DFT results

| crystal | symmetry | system | functional | remark | E_f [eV per atom] |
|---|---|---|---|---|---|
| L12 MnNi3 | Pm-3m | - | RPA@PBEsol | doubtful: it includes the strain energy of another functional's geometry | -0.10 |
| monoclinic CoIrNiPtCu6 | Pm | (1+1) SL | r2SCAN | doubtful: it includes the strain energy of another functional's geometry | 0.00 |